{"formula": "Hf4PtS6Se4", "sg": "P3m1", "xc": "optB88-vdW", "calculated E_g^dir [eV]": 1.089}
{"formula": "TiCu2", "sg": "Cmcm", "xc": "LDA", "calculated band gap [eV]": 0.0}
{"formula": "TaAu", "sg": "Cmme", "case": "at 10 GPa", "xc": "r2SCAN", "wavenumber of the lowest-lying optical phonon at the Brillouin zone centre (negative if imaginary) [1/cm]": 49.65}
{"formula": "ordered W0.5Mo0.5Rh", "sg": "Pmmm", "xc": "r2SCAN", "electron-phonon coupling constant λ": 0.360, "electron MFP at 300 K [nm]": 12.36}
{"formula": "CsSnH", "sg": "Ama2", "case": "applied [010]–[100] shear of +0.75%", "xc": "PET-MAD-S 1.6 (machine-learned potential)", "E_strain [meV/atom]": 0.057, "shearing stress [GPa]": 0.030}
{"formula": "TiNiCuAl", "sg": "F-43m", "case": "at 8 GPa", "xc": "EAM (force field)", "wavenumber of the lowest-lying optical phonon at the Brillouin zone centre (negative if imaginary) [1/cm]": 187.9}
{"formula": "Ba4Sn2SeS7", "sg": "P1", "xc": "r2SCAN", "remark": "doubtful: the cells may differ in a second way, such as a distortion that only some of them made, so their differences needn't come from the stated change", "calculated band gap [eV]": 2.6}
{"formula": "ordered ZnS0.25Se0.75", "sg": "Cm", "case": "-1.5% equibiaxial strain in (001), other strain components zero", "xc": "r2SCAN", "calculated band gap [eV]": 2.1}